Computed values

Crystal & Space group & Case & Method & Result \\
\hline
Cu$_2$InFeSe$_4$ & I-42m, #121 & (100) surface plane, 5.6 Å film & r²SCAN & surface energy γ 0.77 J m-2 \\
LiO & Pnma, #62 & (001) surface plane, 15.4 Å film & r²SCAN+rVV10 & E$_{vac}$ − E$_{CBM}$ 2.07 eV \\